With LDA, we obtain for Mn at the Σ9 (114)[1-10] symmetric tilt grain boundary in fcc Cu (substituting for Cu, 0.92 solute atoms per nm²) (remark: a lower structure may exist) a magnetic moment of the Mn solute of 3.61 μB.